Task: estimate the r²SCAN+U result for Ti2V4O9 [P-3c1, no. 165].
Answer: density 4.77 g/cm³ and energy above competing phases -10 meV/atom

Q: What does r²SCAN+rVV10 give for Nb6MoRu [I4/mmm, no. 139]?
A: The density is 9.23 g/cm³, the energy above competing phases is -3 meV/atom, the cohesive energy is 6.79 eV/atom and the states at Fermi level is 0.59 per eV per atom.

Task: estimate the r²SCAN result for Mn2CoPb3 [Cmmm, no. 65].
Answer: density 9.93 g/cm³, energy above competing phases 267 meV/atom and cohesive energy 3.11 eV/atom

Task: estimate the r²SCAN result for LuMgAg [P-62m, no. 189].
Answer: density 7.64 g/cm³, energy above competing phases -10 meV/atom, cohesive energy 3.21 eV/atom and states at Fermi level 0.71 per eV per atom